Calculated properties

pristine (100) surface of TiN, (ethylcyclopentadienyl)(pyrrolyl)ruthenium adsorbed on a full inhibitor layer of butanethiol (bound by BuSH → C4H9S* + ½ H2; 5.6 per nm²), less one molecule per cell,, 1.78 nm² cell by r²SCAN+rVV10 (remark: not checked against measurements; the reference layer relaxed to a lower form) -> energy of molecular adsorption, with negative values meaning bound -0.56 eV
clean, unfunctionalized surface of amorphous HfO<sub>2</sub>, reaction HfCp(NMe2)3 → Hf(C5H5)(NMe2)2* + NMe2* (HfCp(NMe2)3 = (cyclopentadienyl)tris(dimethylamido)hafnium), 1.19 nm² cell, gas at 10 Pa by transition-state theory on HSE06-D3(BJ)//r²SCAN+rVV10 (remark: r2SCAN+rVV10 missed its lab check on sticking probabilities; one patch of a glass that a learned potential made) -> log10 of the reverse rate constant in s⁻¹ at 250 °C -0.8, log10 of the reaction probability per surface collision at 250 °C 0.0
clean (110) surface of copper, reaction MoCl5 → MoCl5* (between the inhibitors) at a full inhibitor layer of butanethiol (bound by BuSH → C4H9S* + ½ H2; 5.6 per nm²), less one molecule per cell,, 1.08 nm² cell, gas at 10 Pa by transition-state theory on r²SCAN+rVV10 (remark: not checked against measurements; from a constrained structure, not a true saddle; the adsorbed precursor is ionized, so this holds only at about one per cell; the inhibitors move aside, over an unknown barrier; the top may be a constrained point on the way into the layer; with estimated vibrations) -> log₁₀ of the Arrhenius prefactor for the surface reaction starting from the adsorbed state, in s⁻¹, at 400 °C 12.2, decadic logarithm of the rate coefficient in s⁻¹ for reaction out of the adsorbed state at 400 °C 9.5
clean (0001) surface of ruthenium, reaction [C2H5O]* + RuCp2 → C5H5* + [C2H5O]Ru(C5H5) (RuCp2 = bis(cyclopentadienyl)ruthenium) at a full inhibitor layer of ethanol (bound by EtOH → C2H5O* + ½ H2; 5.7 per nm²), less one molecule per cell,, 1.57 nm² cell, gas at 10 Pa by transition-state theory on r²SCAN+rVV10 (remark: not checked against measurements; a lower path may exist; an inhibitor lifts off the surface, over an unknown barrier; from a constrained structure, not a true saddle; with estimated vibrations) -> decadic logarithm of the rate coefficient in s⁻¹ for reaction out of the adsorbed state at 250 °C -3.9
amorphous SiO2 with 4.1 OH per nm², bis(ethylcyclopentadienyl)ruthenium adsorbed on a full inhibitor layer of (tert-butyl)(dimethylamino)dimethylsilane (bound by SiMe2(tBu)(NMe2) + H* → SiC6H15* + C2H7N; 2.1 per nm²), less one molecule per cell,, 1.45 nm² cell, gas at 10 Pa by transition-state theory on ωB97M-V//r²SCAN+rVV10 (remark: not checked against measurements; one patch of a glass that a learned potential made; the slab has a lower form; with estimated vibrations) -> log10 θ<sub>eq</sub> of the intact molecule at 250 °C, neglecting reactions -5.0
(2×1)-O/W(110) with 1/2 ML of O at 3-fold sites, reaction [C4H9S]* + HfCl4 → Cl* + [C4H9S]HfCl3 at a full inhibitor layer of butanethiol (bound by BuSH → C4H9S* + ½ H2; 5.3 per nm²), 1.70 nm² cell, gas at 10 Pa by transition-state theory on optB88-vdW//r²SCAN+rVV10 (remark: not checked against measurements; from a constrained structure, not a true saddle; with estimated vibrations) -> Arrhenius activation energy for reaction from the adsorbed state (250 °C) 3.98 eV, decadic logarithm of the rate coefficient in s⁻¹ for reaction out of the adsorbed state at 250 °C -26.0, log10 of the reaction probability per surface collision at 250 °C -38.6